Calculated properties

Calculations on the etch step (*GeCl)(*Si)2SiCl + H(g) → Si-H-Si, with the radical bridging the two atoms whose bond has parted (H• breaking the Si-Si back bond) on Si0.5Ge0.5(100) 2×1 with a single Cl bonded to each dimer atom (r(Si–Cl) 2.05 Å, r(Si–Si) 2.35 and 2.36 Å, r(Si–Ge) 2.47 Å in the initial state, 1.22 nm² cell) with r2SCAN+rVV10 (remark: its electronic state is in doubt; one random arrangement of the alloy) yield a difference in zero-point vibrational energy between the product and the separated reactants of 0.17 eV.
With r2SCAN+rVV10, we obtain for the etch step (*N)SiF3 + SF4(g) → *N(SF3) + SiF4(g) (SF4 breaking the last Si-N back bond; once the site has reacted with 2 HF; the site also has a dative bond) on β-Si3N4(0001) (NH2: 6.0 nm⁻², NH: 6.0 nm⁻²) (1.50 nm² surface cell) (remark: other bonds change too; the reference surface relaxed to a lower form) a change in zero-point energy from isolated reactants to isolated products of -0.03 eV.
With r2SCAN+rVV10, we obtain for the etch step (*Si)(*SiF)SiF2 + F2(g) → (*Si)SiF3 + *SiF2 (F2 breaking the Si-Si chain bond; once the site has reacted with 1 F2) on F-Si(110) surface with each top Si atom singly terminated (1.25 nm² surface cell) (remark: a ligand bridges two atoms, which the equation doesn't show; the molecule's second half may instead land elsewhere or escape) a zero-point energy difference, product minus isolated reactants of 0.09 eV.
Calculations on the reaction O-TaCl4* + AlHMe2 → O-TaHCl3* + AlMe2Cl (ligand swap with a co-reactant; following O-H* + TaCl5 → O-TaCl4* + HCl; the grafted Ta is bonded to one O and one OH of the surface) on SiO2(101) surface (α-cristobalite) bearing 4.9 OH/nm² as single silanols (1.63 nm² surface cell) with r2SCAN+rVV10 yield a zero-point correction to ΔE_rxn, from the separated reactants to the separated products of 0.05 eV.